Simulation summary

crystal, theory, density (d) [g/cm³], number density (ρ_N) [atoms/nm³], average coordination number of the cations
amorphous 71.5MgO–21.2Al2O3–7.3TiO2 (mol%), a learned potential, 3.021, 87.60, 4.724